Calculated properties

crystal; symmetry; system; method; remark; result
heavily bismuth-doped SiGe (F-43m, 1.5×10²¹ dopant atoms/cm³ on 6.25% of the silicon sites); -; ordered alloy phase, periodic dopants in the neutral charge state, undoped r2SCAN lattice vectors, spin-orbit effects omitted; DFT (r2SCAN); "the same calculation in HSE06 missed its lab check; the sampled k-points may miss some valleys"; "E_F relative to the VB edge 1.024 eV; optical (conductivity) effective mass of electrons 0.400 m0; unscreened plasma energy ħω_p 2.25 eV"
α-quartz SiO2; P3221; B on Si's site next to Mg on Si's site, charge -1, C1 symmetry, local vibrational mode: the highest of 4; RPBE at r²SCAN's lattice; its lab check passed, but had no case like this; harmonic wavenumber 1343 cm^-1